DFT results

Calculations on tetragonal SrHfO3 (space group I4/mcm) (+0.75% uniaxial strain along [110]) with LDA yield an average electron effective mass of 0.60 m_e.
With SCAN+rVV10, we obtain for B6As5Sb (space group Cm) ((001)-plane biaxial strain: -1%) an average electron effective mass of 0.29 m_e.
With r2SCAN+rVV10, we obtain for SiCl2F3I (space group Cmce) an average electron effective mass of 1.62 m_e.
Calculations on MgCdZn4O6 (space group P3) with PBEsol yield an average electron effective mass of 0.16 m_e.
With LAK, we obtain for C10H8N6 (space group P21) (at 0.5 GPa) (remark: doubtful) an average electron effective mass of 3.72 m_e.
Calculations on 6H-ZnS (space group P63mc) (ε_[11-20] = +3%, uniaxial) with SCAN yield an average electron effective mass of 0.19 m_e. In the lab, unstrained ZnS (phase not stated) shows an electron mass of 0.27 m_e.
Calculations on MgCd2Se3 (space group P3m1) (same cell size and shape as MgCd2S3) with PBEsol yield an average electron effective mass of 0.11 m_e.
With r2SCAN+D3(BJ), we obtain for C2N2S (space group Cmce) an average electron effective mass of 1.44 m_e.
With r2SCAN, we obtain for ordered Sc0.125Al0.75Ga0.125N (space group P3m1) an average electron effective mass of 1.04 m_e.
With r2SCAN, we obtain for Tl3SbF6 (space group R3) an average electron effective mass of 1.00 m_e.
Calculations on ZnSn3O4 (space group I4mm) with rVV10 yield an average electron effective mass of 0.39 m_e.
Calculations on In3B2As5 (space group Imm2) with MS0 (remark: doubtful: the gap is so narrow that the bands may be inverted) yield an average electron effective mass of 0.04 m_e.
Calculations on C5H8NO3PS (space group P21/c) (at 3 GPa) with r2SCAN+D4 (remark: doubtful) yield an average electron effective mass of 6.17 m_e.
With PBEsol, we obtain for YAuOS (space group Cmme) ((001)-plane biaxial strain: +1%) (remark: doubtful) an average electron effective mass of 0.90 m_e.
Calculations on Ba4PbBr10 (space group I4/m) with GAM yield an average electron effective mass of 1.49 m_e.
Calculations on CsZnCoH6 (space group P312) (at 3 GPa) with r2SCAN yield an average electron effective mass of 0.85 m_e.